low-density amorphous InGaZnO4 (4.75 g/cm³), 24 In atoms, pristine, quenched model 7; r2SCAN with semicore states (remark: such values missed their lab check, which had only other elements; a learned potential made the glass); average magnitude of the ¹¹⁵In quadrupole coupling constant C_Q over all In atoms: 252 MHz; mean abs(C_Q) of ¹¹⁵In (17 sites, In–O CN = 5): 250 MHz; mean abs(C_Q) of ¹¹⁵In (5 sites, In–O CN = 6): 199 MHz
amorphous oxide of In and Ga in the atomic ratio 3:1, 54 In atoms, pristine, quenched model 2; HSE06 on r2SCAN geometries (remark: such values missed their lab check, which had only other elements; a learned potential made the glass); average magnitude of the ¹¹⁵In quadrupole coupling constant C_Q over all In atoms: 231 MHz; mean abs(C_Q) of ¹¹⁵In (20 sites, In–O CN = 5): 248 MHz; mean abs(C_Q) of ¹¹⁵In (31 sites, In–O CN = 6): 209 MHz
amorphous indium gallium zinc oxide with an atomic ratio of In:Ga:Zn = 4:1:1, 48 In atoms, pristine, quenched model 1; r2SCAN with semicore states (remark: such values missed their lab check, which had only other elements; a learned potential made the glass); average magnitude of the ¹¹⁵In quadrupole coupling constant C_Q over all In atoms: 212 MHz; mean abs(C_Q) of ¹¹⁵In (3 sites, In–O CN = 4): 215 MHz; mean abs(C_Q) of ¹¹⁵In (24 sites, In–O CN = 5): 219 MHz; mean abs(C_Q) of ¹¹⁵In (21 sites, In–O CN = 6): 203 MHz
amorphous indium gallium zinc oxide with an atomic ratio of In:Ga:Zn = 4:2:3, 32 In atoms, pristine, quenched model 4; HSE06 on r2SCAN geometries (remark: such values missed their lab check, which had only other elements; a learned potential made the glass); average magnitude of the ¹¹⁵In quadrupole coupling constant C_Q over all In atoms: 221 MHz; mean abs(C_Q) of ¹¹⁵In (14 sites, In–O CN = 5): 235 MHz; mean abs(C_Q) of ¹¹⁵In (17 sites, In–O CN = 6): 209 MHz
amorphous indium gallium zinc oxide with an atomic ratio of In:Ga:Zn = 2:1:1, 36 In atoms, pristine, quenched model 4; r²SCAN (remark: such values missed their lab check, which had only other elements; a learned potential made the glass); average magnitude of the ¹¹⁵In quadrupole coupling constant C_Q over all In atoms: 209 MHz; mean abs(C_Q) of ¹¹⁵In (16 sites, In–O CN = 5): 242 MHz; mean abs(C_Q) of ¹¹⁵In (20 sites, In–O CN = 6): 182 MHz
amorphous indium gallium zinc oxide with an atomic ratio of In:Ga:Zn = 2:2:1, 28 In atoms, pristine, quenched model 7; r²SCAN (remark: such values missed their lab check, which had only other elements; a learned potential made the glass); average magnitude of the ¹¹⁵In quadrupole coupling constant C_Q over all In atoms: 222 MHz; mean abs(C_Q) of ¹¹⁵In (9 sites, In–O CN = 5): 295 MHz; mean abs(C_Q) of ¹¹⁵In (18 sites, In–O CN = 6): 181 MHz